## amorphous Al2O3 film on amorphous InGaZnO4, O atom (bonded to 1 Ga at 1.81 Å, 1 In at 2.06 Å and 1 Zn at 2.08 Å; 4.4 Å from the defect's centre; 4.9 Å into the amorphous InGaZnO4 from the interface) at a Ga vacancy with added 2 H (charge +1; 2.0 Å into the amorphous InGaZnO4 from the interface) in a stack
r2SCAN ΔSCF on HSE06 geometries results
remark: atoms' shifts narrowly missed their lab check; one small model of the interface; includes a wider rearrangement of the stack
core-level O 1s binding-energy shift (relative to the same atom without the defect): 0.20 eV

## cubic Mo3Si [No. 223], W diffusion via vacancies, substitutional on the Mo site, paired with V_Mo
PBEsol on r2SCAN geometries results
remark: not checked against measurements; an upper bound; activation energies built on it missed their lab check
migration barrier (along [100]): 3.24 eV
upper bound on the migration barrier (in all three dimensions): 3.44 eV
top of the highest hop in which the guest moves (above the lowest guest-vacancy pair): 1.50 eV

## hydroxylated (0001) surface of α-Al2O3 at a bridging OH coverage of 15.3 nm⁻², band of the O-H stretch of OH bonded to Mo (one mode per cell) at the reacting site after the step O-MoCl4* + H2O → O-MoCl3(OH)* + HCl (earlier: MoCl5 binds at O-H and loses Cl as HCl), in-plane cell area of 1.4 nm²
GGA-PBEsol results
remark: such values missed their lab check in r2SCAN+rVV10; the product may have lower forms
harmonic wavenumber: 3562 cm-1

## hydroxylated α-cristobalite SiO2(101) (single silanols, 4.9 OH/nm²), reaction Ga-O-H* + SiH(NMe2)3 → Ga-O-SiH(NMe2)2* + HNMe2 (next cycle's ligand exchange; following O-H* + GaMe3 → O-GaMe2* + CH4 and then O-GaMe2* + H2O → O-GaMe(OH)* + CH4 and then O-GaMe(OH)* + H2O → O-Ga(OH)2* + CH4; the grafted Ga is bonded to one O and one OH of the surface), in-plane supercell area of 1.63 nm²
r2SCAN+rVV10 results
remark: not checked against measurements; includes a rearrangement after desorption; the by-product is still bonded; the starting surface has a lower form
desorption energy of the gaseous product: -0.32 eV

## In-Zn-O in the amorphous phase (In:Zn at. ratio 1:5), Zn atom (bonded to 4 O; 3.52 Å from the defect) at an O vacancy holding two H (charge 0; as two H on metals; the missing O was bonded to 4 Zn; nearest metals Zn at 1.9 Å, Zn at 1.9 Å, Zn at 2.3 Å, Zn at 2.4 Å and Zn at 3.1 Å)
r2SCAN meta-GGA results
remark: not checked against measurements; a learned potential made the glass; with the core hole its sign may differ
initial-state Zn 1s binding-energy shift (relative to its element's mean in the defect-free film): -0.31 eV
initial-state Zn 1s binding-energy shift (relative to the same atom without the defect): -0.20 eV

## amorphous In-Ga-Zn oxide (In:Ga:Zn = 2:1:2), O atom (bonded to 2 In and 2 Zn; 2.62 Å from the defect) at an O vacancy with one H 2.2 Å away (charge -1; as H on metal; the missing O was bonded to 3 In and 1 Ga; the metals nearest to the vacant site are Ga at 1.6 Å, In at 2.2 Å, In at 2.5 Å, In at 2.5 Å and Ga at 3.4 Å)
r2SCAN meta-GGA results
remark: such values missed their lab check; a learned potential made the glass; it may ionize in a larger cell; metals trap two of the electrons, and in HSE06 such forms are almost never as stable as charge +1
quadrupole coupling C_Q of ¹⁷O: 2.24 MHz
field-gradient asymmetry η: 0.30

## AlN(0001) surface with three F atoms per four surface Al atoms, Zr atom (bonded to 4 Cl, and to 2 F of the surface) of intact adsorbed ZrCl4, adsorbed at an areal density of 1.00/nm²
r2SCAN ΔSCF on r2SCAN+rVV10 geometries results
remark: not checked against measurements; the slab has an unscreened polarization field; a bond of the surface opens; less sure for a transition metal in a compound
core-level Zr 3d5/2 binding-energy shift (relative to Zr bonded to 4 Cl in gaseous ZrCl4): -0.15 eV
initial-state part of the Zr 3d5/2 shift (relative to Zr bonded to 4 Cl in gaseous ZrCl4): 0.89 eV
final-state (screening) part of the Zr 3d5/2 shift (relative to Zr bonded to 4 Cl in gaseous ZrCl4): -1.04 eV

## an extra Ga atom in densified amorphous SiO2, charge +2, mean over cells' lowest sites
r2SCAN meta-GGA results
remark: this method missed its lab check; the glass is a bond-switching model
distance from Ga to its nearest atom: 1.89 Å

## SiHCH3* dissociation into SiCH3* + H* on ScSi(010) (Sc/Si termination, c < a < b setting)
RPBE//rev-vdW-DF2 results
remark: not checked against measurements
reaction energy (each species adsorbed separately): -0.14 eV

## TS of H3O⁺-assisted aqueous acid hydrolysis of the Ga–N bond in the Ga(OH)F(H2O)–NHGa(OH)2(H2O) cluster model of GaN, 3 further explicit waters, etchant at 1 mol/L, hydrolysis; at this point: Ga-N breaks and H transfer
B3LYP-D4/C-PCM results
Ga-N distance (bond to the leaving group): 2.907 Å
magnitude of the imaginary frequency: 135 cm-1

## amorphous SiO_x (x = 1.75) in a supercell of composition Si40O70, one N2 molecule, site of lowest insertion energy in one supercell, nearest atom of the unperturbed glass 3.39 Å from its center, tightest contact N–O 3.22 Å
r2SCAN+rVV10 results
remark: not checked against measurements; the glass is a bond-switching model
solution energy (from the free gas, negative if bound): -0.31 eV
zero-point correction to the solution energy: 0.02 eV

## Pt(111)/a-Al2O3/Pt(111), O atom (bonded to 2 Al at 1.66 to 1.70 Å with an angle of 145°; 4.0 Å into the amorphous Al2O3 from the electrode's outer plane) in a stack
LAK ΔSCF on r2SCAN geometries results
remark: atoms' shifts narrowly missed their lab check; one small model of the interface; the shift's zero is unsure by a few tenths of an eV
core-level O 1s binding-energy shift (relative to the mean line 3 to 5.5 Å from the metal in the amorphous Al2O3): -0.86 eV

## the gas-phase protolysis SiH2F2 + H2 → SiH3F + HF
r2SCAN-D4//ωB97X-D3(BJ) results
reaction enthalpy at 298 K: 147.1 kJ/mol

## antipolar Pbca phase of Hf0.5Zr0.5O2 with 6.25% of the cations replaced by La, another 3.12% by Ce and 1.56% of the O atoms removed for charge compensation, no applied stress, one SQS realization with cell contents Zr15Hf14La2CeO63
GGA-PBEsol results
remark: not checked against measurements
shortest edge of the pseudocubic cell: 5.052 Å
middle edge of the pseudocubic cell: 5.127 Å
longest edge of the pseudocubic cell: 5.265 Å

## TS for the gas-phase reaction of WF6 with Si(NH2)(OSiH3)3 to give W(NH2)F5 and SiF(OSiH3)3, singlet path, step 1 of 2; second reactant: a molecular model of an amino group on oxide; surface modeled: silicon oxynitride
ωB97X-D3(BJ) results
Si-F distance (bond that the reaction forms): 1.87 Å
Si-F Mayer bond order (bond that the reaction forms): 0.51

## CH3N(CH3)CH2CHNCH3 adsorbed on Al-terminated NiAl(100)
detailed balance with unit sticking on optB88-vdW//rev-vdW-DF2 results
remark: the same calculation in rev-vdW-DF2 missed its lab check on binding energies
log10 of the desorption rate constant in s⁻¹ (200 °C): -16.5
log10 of the desorption rate constant in s⁻¹ (300 °C): -10.1
log10 of the desorption rate constant in s⁻¹ (400 °C): -5.6

## N/Ag(111) with 6.9 N atoms nm⁻² adsorbed on the originally clean surface, reaction NH3(g) → N(surface) + 3/2 H2(g), surface area of 0.86 nm² per cell
rev-vdW-DF2//r2SCAN+rVV10 results
remark: r2SCAN+rVV10 missed its lab check; a rebuilt layer, which a real surface needn't reach
mean reaction energy (from zero up to this coverage): 3.32 eV

## GaN(0001) with 0.75 ML Cl (relative to top-layer Ga), reaction Ga(OH)* + Cl* + H2O(g) → Ga(OH)2* + HCl(g) at a top Ga atom (originally bonded to 3 N and 2 Cl), surface area of 1.05 nm² per cell
rev-vdW-DF2//r2SCAN+rVV10 results
remark: not checked against measurements; the polar slab has an unscreened field
reaction energy of the ligand's uptake: 0.27 eV

## amorphous InGaZnO4, Ga atom (with a share of the trapped electrons; neighbours O at 1.92, 1.93 and 2.00 Å; H at 1.96 Å; nearest metal Ga at 2.49 Å; 1.47 Å from the defect) at an O vacancy holding one H (charge -1; as H on metal; the missing O was bonded to 2 Ga and 1 Zn; nearest metals Ga at 1.5 Å, Ga at 1.5 Å, Zn at 2.0 Å, Zn at 3.8 Å and In at 3.8 Å)
r2SCAN meta-GGA results
remark: not checked against measurements; a learned potential made the glass; metals trap two of the electrons, and in HSE06 such forms are almost never as stable as charge +1; without the cell's charged background, about 0.2 eV higher per unit of positive charge; with the core hole its sign may differ
initial-state Ga 1s binding-energy shift (relative to its element's mean in the defect-free film): 0.11 eV
initial-state Ga 1s binding-energy shift (relative to the same atom without the defect): 0.01 eV

## amorphous In-Ga-Zn-O (In:Ga:Zn = 2:1:1), In atom (bonded to 6 O; 3.16 Å from the defect) at interstitial H (charge -1; as H on metal; nearest metals In at 1.8 Å, Ga at 1.9 Å, Ga at 2.7 Å, Ga at 3.2 Å and In at 3.2 Å)
LAK on r2SCAN geometries results
remark: such values missed their lab check, which had only other elements; a learned potential made the glass; the structure isn't a minimum in HSE06; usually not the lowest form at this charge; includes a lasting rearrangement of the glass
quadrupole coupling C_Q of ¹¹⁵In: 78 MHz

## the reaction Al(Me-amd)(C2H5)* → Al(C2H5)* + Me-amd* on Al-terminated Ni2Al3(10-11), Me-amd: N,N'-dimethylacetamidinate
RPBE//rev-vdW-DF2 results
remark: this method puts whole depositions too far uphill
reaction energy (each species adsorbed separately): -0.53 eV

## silicon dangling bond back-bonded to three oxygen atoms near the interface of SiO2 with Si0.5Ge0.5(001) coherently strained to Si, 3.6 Å into the amorphous SiO2 from interface 2, total charge 0, reaction: Si-H + NH3 → Si-NH2 + H2
r2SCAN meta-GGA results
remark: one path at one site in one model; the reactants have a lower arrangement; the products have a lower arrangement; only H's modes are counted; not checked against measurements
zero-point correction to the forward barrier (with hydrogen): -0.178 eV
zero-point correction to the forward barrier (with deuterium): -0.126 eV
zero-point correction to the reverse barrier (with hydrogen): 0.008 eV
zero-point correction to the reverse barrier (with deuterium): 0.005 eV
zero-point correction to the reaction energy (with hydrogen): -0.186 eV
zero-point correction to the reaction energy (with deuterium): -0.131 eV

## oxygen vacancy with incorporated hydrogen near the interface of amorphous HfO2 on amorphous SiO2, model 2, z = 1.0 Å into amorphous HfO2, with z = 0 at interface 1
r2SCAN meta-GGA results
remark: one site in one model; a lower structure may be missing; the passivant doesn't stay bonded at the defect; a nearby site is lower; a lower state of another sort isn't counted; its depth differs with its charge; not checked against measurements
binding energy (positive if bound) relative to a free H atom (Fermi level at the VBM of amorphous HfO2): 4.84 eV

## Pb-doped 3C-SiC (F-43m) with 6.25% of the C sites substituted (3.0×10²¹ cm⁻³), periodically repeated neutral dopants, lattice constants fixed at the undoped r2SCAN values, no SOC
HSE06 on r2SCAN geometries results
remark: not checked against measurements; the doped cell is a semimetal; the conduction band edge is ill-defined
shift on doping of the lowest level into which the conduction band edge splits: -0.924 eV
spectral weight of the lowest level into which the conduction band edge splits: 29 %
shift on doping of the second-lowest level into which the conduction band edge splits: 0.254 eV
spectral weight of the second-lowest level into which the conduction band edge splits: 63 %